First-principles data

Formula, Case, Theory, Remark, Result
single gas-phase pair of neutral Os and Pb atoms, "lowest-lying state found, measured from the free-atom dissociation limit", scalar-relativistic MP2, "not checked against measurements; lacks spin-orbit coupling, which matters here", interaction energy (2 Å apart) 1.466 eV; interaction energy (2.2 Å apart) -1.525 eV
single gas-phase pair of neutral Ga and Pt atoms, "lowest-lying state found, measured from the free-atom dissociation limit", scalar-relativistic MP2, "not checked against measurements; lacks spin-orbit coupling, which matters here", interaction energy (1 Å apart) 185.5 eV; interaction energy (1.1 Å apart) 116.0 eV; interaction energy (1.2 Å apart) 71.33 eV; interaction energy (1.3 Å apart) 43.11 eV; interaction energy (1.4 Å apart) 25.14 eV; interaction energy (1.5 Å apart) 13.66 eV
an isolated pair of neutral Na and Sn atoms, "lowest electronic state found, relative to the separate atoms", scalar-relativistic Hartree-Fock, not checked against measurements, interaction energy (2 Å apart) 2.280 eV; interaction energy (2.2 Å apart) 0.722 eV; interaction energy (2.4 Å apart) -0.149 eV
an isolated pair of neutral Y and Os atoms, "lowest electronic state found, relative to the separate atoms", scalar-relativistic CCSD(T), not checked against measurements, interaction energy (0.7 Å apart) 1037.7 eV; interaction energy (0.8 Å apart) 619.5 eV; interaction energy (0.9 Å apart) 373.0 eV; interaction energy (1 Å apart) 225.6 eV
single gas-phase pair of neutral Co and W atoms, "lowest-lying state found, measured from the free-atom dissociation limit", scalar-relativistic Hartree-Fock, "not checked against measurements; lacks spin-orbit coupling, which matters here", interaction energy (1.6 Å apart) 12.55 eV; interaction energy (1.8 Å apart) 6.540 eV; interaction energy (2 Å apart) 3.198 eV
an isolated pair of neutral Cl and Re atoms, "lowest electronic state found, relative to the separate atoms", scalar-relativistic r2SCAN, "not checked against measurements; lacks spin-orbit coupling, which matters here", interaction energy (1.6 Å apart) 5.370 eV; interaction energy (1.8 Å apart) -0.761 eV; interaction energy (2 Å apart) -2.944 eV
an isolated pair of neutral Cl and Cs atoms, "lowest electronic state found, relative to the separate atoms", scalar-relativistic Hartree-Fock, not checked against measurements, interaction energy (0.6 Å apart) 978.6 eV; interaction energy (0.7 Å apart) 596.2 eV; interaction energy (0.8 Å apart) 388.5 eV; interaction energy (0.9 Å apart) 264.6 eV; interaction energy (1 Å apart) 184.4 eV; interaction energy (1.1 Å apart) 129.4 eV
an isolated pair of neutral Cs and Lu atoms, "lowest electronic state found, relative to the separate atoms", scalar-relativistic LDA, not checked against measurements, interaction energy (2.6 Å apart) 0.430 eV; interaction energy (2.8 Å apart) -0.080 eV; interaction energy (3 Å apart) -0.337 eV; interaction energy (3.25 Å apart) -0.452 eV
an isolated pair of neutral Sc and Ru atoms, "lowest electronic state found, relative to the separate atoms", scalar-relativistic CCSD(T), not checked against measurements, interaction energy (0.3 Å apart) 6410.0 eV; interaction energy (0.35 Å apart) 4316.4 eV; interaction energy (0.4 Å apart) 3000.9 eV; interaction energy (0.45 Å apart) 2159.0 eV; interaction energy (0.5 Å apart) 1590.5 eV; interaction energy (0.6 Å apart) 910.4 eV
an isolated pair of neutral Tc and Cd atoms, "lowest electronic state found, relative to the separate atoms", scalar-relativistic r2SCAN, not checked against measurements, interaction energy (0.8 Å apart) 577.2 eV; interaction energy (0.9 Å apart) 348.3 eV; interaction energy (1 Å apart) 218.8 eV
an isolated pair of neutral Ge and Os atoms, "lowest electronic state found, relative to the separate atoms", scalar-relativistic r2SCAN, not checked against measurements, interaction energy (0.35 Å apart) 8385.9 eV; interaction energy (0.4 Å apart) 5707.0 eV; interaction energy (0.45 Å apart) 4017.8 eV; interaction energy (0.5 Å apart) 2885.4 eV; interaction energy (0.6 Å apart) 1508.9 eV; interaction energy (0.7 Å apart) 827.6 eV
single gas-phase pair of neutral Fe and Sn atoms, "lowest-lying state found, measured from the free-atom dissociation limit", scalar-relativistic Hartree-Fock, not checked against measurements, interaction energy (2.2 Å apart) 0.683 eV
an isolated pair of neutral Ne and I atoms, "lowest electronic state found, relative to the separate atoms", scalar-relativistic CCSD(T), not checked against measurements, interaction energy (0.2 Å apart) 9517.1 eV; interaction energy (0.25 Å apart) 5865.0 eV; interaction energy (0.3 Å apart) 3889.4 eV; interaction energy (0.35 Å apart) 2716.9 eV; interaction energy (0.4 Å apart) 1940.3 eV; interaction energy (0.45 Å apart) 1402.2 eV
single gas-phase pair of neutral Se and Br atoms, "lowest-lying state found, measured from the free-atom dissociation limit", scalar-relativistic r2SCAN, not checked against measurements, interaction energy (0.3 Å apart) 7709.8 eV; interaction energy (0.35 Å apart) 5171.3 eV; interaction energy (0.4 Å apart) 3616.1 eV; interaction energy (0.45 Å apart) 2576.8 eV; interaction energy (0.5 Å apart) 1888.5 eV; interaction energy (0.6 Å apart) 1075.4 eV
single gas-phase pair of neutral Ti and Ir atoms, "lowest-lying state found, measured from the free-atom dissociation limit", scalar-relativistic ωB97M-V, "not checked against measurements; lacks spin-orbit coupling, which matters here", interaction energy (1 Å apart) 132.8 eV; interaction energy (1.1 Å apart) 78.20 eV; interaction energy (1.2 Å apart) 44.98 eV; interaction energy (1.3 Å apart) 24.60 eV; interaction energy (1.4 Å apart) 12.15 eV; interaction energy (1.5 Å apart) 4.786 eV
single gas-phase pair of neutral Pd and Tl atoms, "lowest-lying state found, measured from the free-atom dissociation limit", scalar-relativistic LDA, not checked against measurements, interaction energy (0.9 Å apart) 479.6 eV; interaction energy (1 Å apart) 304.2 eV
single gas-phase pair of neutral Ca and Au atoms, "lowest-lying state found, measured from the free-atom dissociation limit", scalar-relativistic CCSD(T), not checked against measurements, interaction energy (1.8 Å apart) 4.319 eV; interaction energy (2 Å apart) 0.651 eV; interaction energy (2.2 Å apart) -1.145 eV
single gas-phase pair of neutral Sc and Hf atoms, "lowest-lying state found, measured from the free-atom dissociation limit", scalar-relativistic PBE0, "not checked against measurements; lacks spin-orbit coupling, which matters here", interaction energy (1.6 Å apart) 7.929 eV; interaction energy (1.8 Å apart) 2.073 eV; interaction energy (2 Å apart) -0.210 eV; interaction energy (2.2 Å apart) -0.881 eV
single gas-phase pair of neutral O and S atoms, "lowest-lying state found, measured from the free-atom dissociation limit", scalar-relativistic Hartree-Fock, not checked against measurements, interaction energy (0.8 Å apart) 68.38 eV; interaction energy (0.9 Å apart) 34.97 eV; interaction energy (1 Å apart) 16.31 eV; interaction energy (1.1 Å apart) 6.163 eV; interaction energy (1.2 Å apart) 0.900 eV; interaction energy (1.3 Å apart) -1.558 eV
single gas-phase pair of neutral Mn and La atoms, "lowest-lying state found, measured from the free-atom dissociation limit", scalar-relativistic r2SCAN, not checked against measurements, interaction energy (0.7 Å apart) 646.6 eV; interaction energy (0.8 Å apart) 386.9 eV; interaction energy (0.9 Å apart) 229.2 eV
single gas-phase pair of neutral Sc and Br atoms, "lowest-lying state found, measured from the free-atom dissociation limit", scalar-relativistic LDA, not checked against measurements, interaction energy (0.6 Å apart) 724.1 eV; interaction energy (0.7 Å apart) 445.5 eV; interaction energy (0.8 Å apart) 286.3 eV; interaction energy (0.9 Å apart) 185.7 eV; interaction energy (1 Å apart) 120.3 eV; interaction energy (1.1 Å apart) 78.06 eV
an isolated pair of neutral Li and Al atoms, "lowest electronic state found, relative to the separate atoms", scalar-relativistic LDA, not checked against measurements, interaction energy (0.25 Å apart) 639.8 eV; interaction energy (0.3 Å apart) 455.2 eV; interaction energy (0.35 Å apart) 339.8 eV; interaction energy (0.4 Å apart) 257.4 eV; interaction energy (0.45 Å apart) 195.4 eV; interaction energy (0.5 Å apart) 148.6 eV
single gas-phase pair of neutral N and Sb atoms, "lowest-lying state found, measured from the free-atom dissociation limit", scalar-relativistic MP2, not checked against measurements, interaction energy (0.15 Å apart) 11640.0 eV; interaction energy (0.2 Å apart) 6759.7 eV; interaction energy (0.25 Å apart) 4189.3 eV; interaction energy (0.3 Å apart) 2749.7 eV; interaction energy (0.35 Å apart) 1906.1 eV; interaction energy (0.4 Å apart) 1378.4 eV
single gas-phase pair of neutral Na and Mn atoms, "lowest-lying state found, measured from the free-atom dissociation limit", scalar-relativistic Hartree-Fock, not checked against measurements, interaction energy (2.8 Å apart) 0.302 eV